* LiAu14Zn10In3 in P1: r²SCAN bulk modulus B 113 GPa
* La<sub>3</sub>ThTi<sub>2</sub>V<sub>2</sub>O<sub>12</sub> in P1: r²SCAN bulk modulus B 167 GPa
* Pd<sub>3</sub>Au<sub>3</sub>Zn<sub>2</sub>Ga<sub>2</sub>Al<sub>2</sub> in P-3m1, (0001) surface plane: r²SCAN γ<sub>surf</sub> 0.89 J m-2
* Zr<sub>8</sub>N<sub>7</sub> in C2/m: r²SCAN net spin moment 0.00 μB per atom
* Ti<sub>2</sub>ReGa<sub>5</sub> in P4/mmm, (101) surface plane: r²SCAN work function φ 4.12 eV
* HfTi<sub>14</sub>Sn<sub>4</sub>TcO<sub>40</sub> in P-1: r²SCAN formation enthalpy -2.94 eV per atom
* Ni<sub>4</sub>Pt<sub>7</sub> in P-1: r²SCAN formation enthalpy -0.09 eV per atom
* chalcopyrite ZnSnN<sub>2</sub> in I-42d: r²SCAN+rVV10 formation enthalpy -0.14 eV per atom
* Mn<sub>8</sub>Sb<sub>15</sub>AsO<sub>33</sub> in Pm: r²SCAN+U theoretical density 5.16 g cm⁻³, E<sub>hull</sub> (compound itself excluded from the hull) 30 meV/atom
* V<sub>6</sub>B<sub>12</sub>H in P-62m, treated as non-magnetic: r²SCAN formation enthalpy -0.62 eV per atom
* K<sub>2</sub>CeO<sub>3</sub> in C2/m: the study of doping limits (r²SCAN, against HSE06's band edges) n-type Fermi-level limit below E<sub>C</sub> -0.05 eV
* NaNbMo<sub>3</sub>Se<sub>6</sub>S<sub>2</sub> in P6<sub>3</sub>/mmc: r²SCAN+rVV10 formation enthalpy -0.94 eV per atom
* Zr<sub>2</sub>RuSb<sub>2</sub> in F-43m: r²SCAN net spin moment 0.00 μB per atom
* Pb<sub>17</sub>BiTi<sub>6</sub>O<sub>36</sub> in Cm: r²SCAN+rVV10 theoretical density 8.32 g cm⁻³, E<sub>hull</sub> (compound itself excluded from the hull) 120 meV/atom, E<sub>coh</sub> per atom 4.89 eV per atom
* Cd<sub>3</sub>ZnP<sub>8</sub> in P2<sub>1</sub>: r²SCAN G-modulus 33 GPa, modulus of elasticity in tension 85 GPa
* Zr<sub>3</sub>Co<sub>4</sub>Si<sub>4</sub> in I4/mmm: DFT-LDA theoretical density 6.89 g cm⁻³, E<sub>hull</sub> (compound itself excluded from the hull) 22 meV/atom, Fermi-level density of states 0.64 per eV per atom